r2SCAN ΔSCF run on Si, complex of interstitial Si and Au at a substitutional site, charge -1, atom: Au with 5 Si at 2.29 to 2.58 Å, part of the defect (remark: such values missed their lab check, which had only other elements; the reference defect: the ground state's spin is unsure; one k-point can split like atoms by about 0.3 eV; the frozen core may make Au's shifts too large; less sure, as charge may have moved towards the hole) finished: core-level Au 4f binding-energy shift (relative to Au on Si's site at charge -1) = -0.15 eV, final-state (screening) part of the Au 4f shift (relative to Au on Si's site at charge -1) = 0.15 eV